Simulation summary

We ran r2SCAN on Pd₂ZrAl [R-3m] (species: O2) and found that its energy release (−ΔE) on reactive uptake of O₂ is 10.68 eV per molecule and its gravimetric O₂ uptake in the first step is 6.4 %.
When LuSnSbO₆ [P2₁/c] is calculated with HSE06, the calculated energy gap is 3.2 eV.
We ran r2SCAN on interstitial He in Y2Al5C5 [P-6m2] and found that its binding energy (BE) of one additional He atom is -1.06 eV, its V(host + one He atom) − V(host) is 3.6 Å^3 and its change in total magnetic moment of the cell on adding one He atom is 0.00 Bohr magnetons.
When SiO2: α-quartz with 1 B, 2 O and 1 H added, structure e8d3cc is calculated with PBEsol, the energy difference ΔE with respect to the starting configuration is -0.35 eV.